Calculated properties

compound  symmetry  case  theory  remark  result  expt.
AuIn2  R3m  +1.5% uniaxial strain along [0001], other dimensions held  PET-OMAD-S (machine-learned potential)  -  energy relative to the unstrained cell 1.652 meV/atom; uniaxial stress, positive in tension 1.543 GPa  -
Fe₃RhN  Pm3̄m  -  LDA  -  volume 10.2 Å³ per atom  -
Si5C3Ge2  Imm2  -  PBE+D3(BJ)  -  computed band gap 0.00 eV  -
Hf₂GeSiO₈  I4̄  (110) plane strained biaxially by -2.4%  GGA-PBEsol  -  mean in-plane stress, positive in tension -9.397 GPa  -
Ca2NF  P-3m1  -  GGA-PBEsol  -  volume 15.3 Å³ per atom  -
Mg₂CdFeO₄  P4/mmm  under an applied pressure of 7.5 GPa  GGA-PBEsol  -  net moment 0.37 μB per atom  -
LaAgAu  P6̄m2  -  vdW-DF  -  volume 26.0 Å³ per atom  -
ordered Sn₀.₁₂₅Si₀.₈₇₅C  P3m1  (0001) plane strained biaxially by +2.4%  r²SCAN  -  computed band gap 1.41 eV  -
Sc2TaNbO8  Pnc2  -  GGA-PBEsol  -  energy of formation -3.16 eV per atom  -
MoAl₂  I4/mmm  -  SevenNet-0 (machine-learned potential)  -  lowest optical phonon at the zone centre (negative if imaginary) 170.3 cm⁻¹  -
NiO  R3̄m  (112̄0) plane strained biaxially by +2%  PET-OMat-S (machine-learned potential)  -  energy relative to the unstrained cell 7.589 meV/atom; mean in-plane stress, positive in tension 6.532 GPa  -
CuAu-ordered GaAs₀.₅Sb₀.₅  P4̄m2  -  RPBE  -  volume 28.2 Å³ per atom  -
InSc₂N₃  P3̄m1  -  B3LYP  -  computed band gap 2.58 eV  -
ordered Ge₀.₁₂₅Si₀.₈₇₅  I4̄2m  -  HSE06@PBE  -  computed band gap 1.04 eV  -
B2 TiZn  Pm3̄m  -  GGA-PBE  -  density 6.064 g/cm³; mean distance to the nearest neighbour 2.721 Å; lattice constant a 3.142 Å; mean distance from the Ti site to its 8 nearest neighbours 2.721 Å  a = 3.146 Å (B2 (CsCl type))
cubic diamond (C)  -  (001) plane strained biaxially by +3%  r²SCAN+D3(BJ)-ATM  without LO-TO splitting  top optical phonon 1280 cm⁻¹  unstrained C (diamond, Fd-3m): highest zone-centre phonon 1332 cm⁻¹ (single crystal, T2g, Raman)
MgLaYO₄  I4mm  under an applied pressure of 4 GPa  LDA  doubtful  hole mass (harmonic mean over directions) 1.635 m_e  -
Ti₂CrN₃  Immm  +1.6% equibiaxial strain in (001), other strain components zero  SevenNet-0 (machine-learned potential)  -  energy relative to the unstrained cell 7.895 meV/atom; mean in-plane stress, positive in tension 8.306 GPa  -
TiMo₃N₄  P2/m  -  SevenNet-l3i5 (machine-learned potential)  -  volume 10.1 Å³ per atom  -
TiVO₄  Cmmm  (100) plane strained biaxially by -0.8%  GGA-PBEsol  -  lattice constant a 6.459 Å; lattice constant b 6.449 Å; lattice constant c 2.852 Å; density 4.552 g/cm³; mean distance to the nearest neighbour 1.911 Å; shortest distance from V to its first shell of neighbours 1.896 Å  -
Sr₅Zr₃Si₈  C2  -  GGA-PBE  -  energy of formation -0.39 eV per atom  -
L12-ordered PtFe₃  -  -  PET-OMat-S (machine-learned potential)  -  energy of formation -0.08 eV per atom  -
Mo₃ReS₈  P6̄m2  under an applied pressure of 1.5 GPa  PBE+D3(BJ)  -  change in volume -2.578 %  -
LiCaTiH₆  F4̄3m  -  GGA-PBE  -  largest spin moment on one atom 0.494 μB  -